DFT-r2SCAN predicts that an In atom (with a share of the trapped electrons; neighbours O at 2.13, 2.19, 2.21 and 2.24 Å; nearest metal In at 2.87 Å; 4.19 Å from the defect) at interstitial H (charge -1; as a hydroxyl; nearest metals In at 2.5 Å, In at 2.5 Å, Zn at 2.5 Å, In at 2.8 Å and In at 3.0 Å) in amorphous In-Ga-Zn oxide (In:Ga:Zn = 4:1:1) (remark: not checked against measurements; a learned potential made the glass; metals trap two of the electrons, and in HSE06 such forms are almost never as stable as charge +1; includes a lasting rearrangement of the glass; without the cell's charged background, about 0.2 eV higher per unit of positive charge; with the core hole its sign may differ) has an initial-state In 1s core-level shift (CLS) from the mean In binding energy in the defect-free film of 0.57 eV and a ΔEB(In 1s, initial state) with respect to the same site in the defect-free cell of 0.51 eV. DFT-r2SCAN gives an In atom (bonded to 6 O; 2.71 Å from the defect) at two interstitial H from a split H2 (charge 0; as one H on metal and a hydroxyl; the metals nearest to either H are Zn at 1.6 Å, Zn at 2.4 Å, In at 2.5 Å, Zn at 2.6 Å and In at 2.7 Å) in amorphous In-Zn oxide (In:Zn = 2:1) (remark: not checked against measurements; a learned potential made the glass; with the core hole its sign may differ) an initial-state In 1s core-level shift (CLS) from the mean In binding energy in the defect-free film of -0.10 eV and a ΔEB(In 1s, initial state) with respect to the same site in the defect-free cell of 0.18 eV. DFT-r2SCAN predicts that an In atom (bonded to 5 O; 3.82 Å from the defect) at an O vacancy holding two H (charge 0; as two H on metals; the missing O was bonded to 1 In, 1 Ga and 2 Zn; nearest metals Zn at 1.9 Å, Zn at 2.0 Å, In at 2.2 Å, Ga at 2.3 Å and Ga at 3.6 Å) in amorphous mixed oxide of indium, gallium and zinc in the atomic proportions 1:4:1 (remark: not checked against measurements; a learned potential made the glass; includes a lasting rearrangement of the glass; with the core hole its sign may differ) has an initial-state In 1s core-level shift (CLS) from the mean In binding energy in the defect-free film of -0.41 eV and a ΔEB(In 1s, initial state) with respect to the same site in the defect-free cell of 0.03 eV. DFT-r2SCAN predicts that an In atom (bonded to 5 O; to 4 O without the defect; 1.99 Å from the defect) at an O vacancy (charge +2; the missing O was bonded to 1 In and 2 Ga; nearest metals Ga at 1.9 Å, In at 2.0 Å, Ga at 2.2 Å, In at 2.9 Å and Ga at 3.6 Å) in amorphous In-Ga-Zn oxide (In:Ga:Zn = 2:3:1) (remark: not checked against measurements; a learned potential made the glass; includes a lasting rearrangement of the glass; without the cell's charged background, about 0.2 eV higher per unit of positive charge; with the core hole its sign may differ) has an initial-state In 1s core-level shift (CLS) from the mean In binding energy in the defect-free film of 0.39 eV and a ΔEB(In 1s, initial state) with respect to the same site in the defect-free cell of 0.29 eV. DFT-r2SCAN gives an In atom (bonded to 5 O; 3.21 Å from the defect) at an O vacancy (charge 0; the missing O was bonded to 1 In and 2 Ga; nearest metals In at 1.5 Å, Ga at 1.9 Å, In at 3.2 Å, Ga at 3.2 Å and Ga at 3.4 Å) in In-Ga-O in the amorphous phase (In:Ga at. ratio 2:1) (remark: not checked against measurements; a learned potential made the glass; includes a lasting rearrangement of the glass; with the core hole its sign may differ) an initial-state In 1s core-level shift (CLS) from the mean In binding energy in the defect-free film of -0.28 eV and a ΔEB(In 1s, initial state) with respect to the same site in the defect-free cell of -0.20 eV. DFT-r2SCAN predicts that an In atom (bonded to 5 O; 3.21 Å from the defect) at an O vacancy with one H 2.4 Å away (charge -1; as H on metal; the missing O was bonded to 1 In and 3 Zn; the metals nearest to the vacant site are In at 1.7 Å, Zn at 1.8 Å, Zn at 2.0 Å, Zn at 2.3 Å and In at 3.3 Å) in amorphous In-Zn oxide (In:Zn = 1:3) (remark: not checked against measurements; a learned potential made the glass; it may ionize in a larger cell; metals trap two of the electrons, and in HSE06 such forms are almost never as stable as charge +1; without the cell's charged background, about 0.2 eV higher per unit of positive charge; with the core hole its sign may differ) has an initial-state In 1s core-level shift (CLS) from the mean In binding energy in the defect-free film of 0.43 eV and a ΔEB(In 1s, initial state) with respect to the same site in the defect-free cell of 0.02 eV. DFT-r2SCAN gives an In atom (bonded to 6 O; to 5 O without the defect; 2.47 Å from the defect) at an O vacancy (charge +2; the missing O was bonded to 2 In and 1 Ga; nearest metals In at 1.4 Å, In at 2.5 Å, Zn at 2.9 Å, Ga at 3.0 Å and Zn at 3.3 Å) in amorphous mixed oxide of indium, gallium and zinc in the atomic proportions 5:1:3 (remark: not checked against measurements; a learned potential made the glass; includes a lasting rearrangement of the glass; without the cell's charged background, about 0.2 eV higher per unit of positive charge; with the core hole its sign may differ) an initial-state In 1s core-level shift (CLS) from the mean In binding energy in the defect-free film of 0.07 eV and a ΔEB(In 1s, initial state) with respect to the same site in the defect-free cell of -0.10 eV. DFT-r2SCAN predicts that an In atom (neighbours O at 2.13, 2.14, 2.19, 2.23 and 2.29 Å; H at 1.95 Å; nearest metal Zn at 3.12 Å; 1.94 Å from the defect) at an O vacancy holding two H (charge 0; as two H on metals; the missing O was bonded to 3 In; nearest metals In at 1.9 Å, In at 2.3 Å, In at 2.4 Å, Zn at 3.2 Å and Zn at 3.3 Å) in amorphous In-Zn oxide (In:Zn = 1:1) (remark: not checked against measurements; a learned potential made the glass; includes a lasting rearrangement of the glass; with the core hole its sign may differ) has an initial-state In 1s core-level shift (CLS) from the mean In binding energy in the defect-free film of 0.06 eV and a ΔEB(In 1s, initial state) with respect to the same site in the defect-free cell of 0.18 eV. DFT-r2SCAN gives an In atom (with a share of the trapped electrons; neighbours O at 2.09, 2.16 and 2.19 Å; nearest metal Zn at 2.71 Å; 2.82 Å from the defect) at an O vacancy holding one H (charge -1; as H on metal; the missing O was bonded to 1 Ga and 3 Zn; nearest metals Zn at 1.7 Å, Ga at 2.1 Å, Zn at 2.5 Å, Zn at 2.8 Å and In at 2.8 Å) in amorphous mixed oxide of indium, gallium and zinc in the atomic proportions 2:1:2 (remark: not checked against measurements; a learned potential made the glass; it may ionize in a larger cell; metals trap two of the electrons, and in HSE06 such forms are almost never as stable as charge +1; without the cell's charged background, about 0.2 eV higher per unit of positive charge; with the core hole its sign may differ) an initial-state In 1s core-level shift (CLS) from the mean In binding energy in the defect-free film of 0.52 eV and a ΔEB(In 1s, initial state) with respect to the same site in the defect-free cell of 0.42 eV. DFT-r2SCAN gives an In atom (with a share of the trapped electrons; neighbours O at 2.15, 2.21, 2.26, 2.41 and 2.58 Å; nearest metal Ga at 2.79 Å; 1.75 Å from the defect) at an O vacancy (charge 0; the missing O was bonded to 2 In and 1 Ga; nearest metals Ga at 1.5 Å, In at 1.8 Å, In at 2.3 Å, Ga at 3.4 Å and Ga at 3.4 Å) in In-Ga-O in the amorphous phase (In:Ga at. ratio 1:2) (remark: not checked against measurements; a learned potential made the glass; with the core hole its sign may differ) an initial-state In 1s core-level shift (CLS) from the mean In binding energy in the defect-free film of 0.49 eV and a ΔEB(In 1s, initial state) with respect to the same site in the defect-free cell of 0.52 eV. DFT-r2SCAN gives an In atom (bonded to 6 O; 3.51 Å from the defect) at an O vacancy (charge +2; the missing O was bonded to 3 In and 1 Ga; nearest metals In at 2.1 Å, Ga at 2.4 Å, In at 2.5 Å, In at 2.7 Å and Ga at 3.3 Å) in amorphous In-Ga oxide (In:Ga = 3:1) (remark: not checked against measurements; a learned potential made the glass; without the cell's charged background, about 0.2 eV higher per unit of positive charge; with the core hole its sign may differ) an initial-state In 1s core-level shift (CLS) from the mean In binding energy in the defect-free film of 0.18 eV and a ΔEB(In 1s, initial state) with respect to the same site in the defect-free cell of 0.26 eV. DFT-r2SCAN predicts that an In atom (bonded to 5 O; 2.60 Å from the defect) at an O vacancy holding two H (charge 0; as two H on metals; the missing O was bonded to 1 In, 1 Ga and 2 Zn; nearest metals Ga at 1.6 Å, Zn at 1.9 Å, In at 2.5 Å, Zn at 2.7 Å and Zn at 3.4 Å) in amorphous mixed oxide of indium, gallium and zinc in the atomic proportions 4:2:3 (remark: not checked against measurements; a learned potential made the glass; with the core hole its sign may differ) has an initial-state In 1s core-level shift (CLS) from the mean In binding energy in the defect-free film of -0.19 eV and a ΔEB(In 1s, initial state) with respect to the same site in the defect-free cell of 0.02 eV.